{"compound": "IrO2", "space_group": "P42/mnm", "system": "dissolved Li, rich limits set by the pure elements or spontaneous vacancies, ignoring other compounds", "method": "optB86b-vdW on r2SCAN geometries", "remark": "the same calculation in r2SCAN missed its lab check; this route is in doubt", "equilibrium activation energy of diffusion by Ir vacancies, from its most stable site (Ir-rich) [eV]": 7.24, "equilibrium activation energy of diffusion by Ir vacancies, from its most stable site (O-rich) [eV]": 4.41}